Computed values

Calculations on a sheet of PbSb₂Te₄ with PET-MAD-S 1.6 (machine-learned potential) (remark: without LO-TO splitting) yield a highest optical phonon frequency at Γ of 173 cm-1.
Calculations on B2 NiGa (space group Pm-3m) with DFT (PBE) (remark: without LO-TO splitting) yield a highest optical phonon frequency at Γ of 198 cm-1.
Calculations on cubic Tl₃TaSe₄ (space group I4̄3m) (on the lattice of Tl3VSe4) with DFT (PBEsol) (remark: without LO-TO splitting) yield a highest optical phonon frequency at Γ of 276 cm-1.
With PET-OMat-S (machine-learned potential), we obtain for tetragonal Na₂Zn₂CSe (space group P4mm) (remark: without LO-TO splitting) a highest optical phonon frequency at Γ of 452 cm-1.
Calculations on cubic TaC (-2.4% biaxial strain in the (001) plane, other dimensions held) with PET-OMAD-S (machine-learned potential) (remark: without LO-TO splitting) yield a highest optical phonon frequency at Γ of 647 cm-1.
Calculations on tetragonal TaNb₂AsO₁₀ (space group P4mm) with SevenNet-l3i5 (machine-learned potential) (remark: without LO-TO splitting) yield a highest optical phonon frequency at Γ of 993 cm-1.
With DFT-LDA, we obtain for rhombohedral ordered Cd₀.₅Zn₀.₅Te (space group R3m) (remark: without LO-TO splitting) a highest optical phonon frequency at Γ of 182 cm-1.
Calculations on trigonal YGa₃Al₂N₆ (space group P3m1) with PET-OMAD-S (machine-learned potential) (remark: without LO-TO splitting) yield a highest optical phonon frequency at Γ of 752 cm-1.